First-principles data

alpha-alumina, Ca_{Al}-F_{O} associate, charge +2, spin 1, about C1 symmetry, nucleus: Al with 6 O at 1.80 to 2.04 Å, 6.44 Å from the atom with the most spin / DD-PBE0 on HSE06 geometries / ²⁷Al nuclear quadrupole coupling constant (NQCC): 5.51 MHz / spin density integrated over the atom's Voronoi cell: -0.008 electrons
2H-aluminum nitride, Ga_{Al}-Li_{Al} associate, charge 0, spin 1, about Cs symmetry, nucleus: Al with 4 N at 1.87 to 1.91 Å, 4.62 Å from the atom with the most spin, mean of 2 alike / r2SCAN on HSE06 geometries / ²⁷Al nuclear quadrupole coupling constant (NQCC): 4.89 MHz / spin density integrated over the atom's Voronoi cell: -0.004 electrons